Formula	Symmetry	Case	Functional	Result
elpasolite K2LiScF6	Fm-3m	-	r2SCANh	theoretical Eg^dir 8.836 eV
TlSbTeO6	No. 149	-	HSEsol	theoretical Eg^dir 3.139 eV
Nb2Pd	No. 69	ε_biax = -1% in the (100) plane	r2SCAN	mean density of states in a window of roughly ±0.2 eV centred on EF 0.667 states/eV per atom; mean Fermi velocity ⟨vF⟩ 5.253 10⁵ m/s; E(ε) − E(0) 1.706 meV per atom; average in-plane stress (σxx + σyy)/2 (tensile > 0) -1.604 GPa
La2C	No. 164	-	r2SCAN+D3(BJ)-ATM	bulk resistivity × MFP, basal plane 24.44 10⁻¹⁶ Ω m²; product of resistivity and electron mean free path along the c direction 26.67 10⁻¹⁶ Ω m²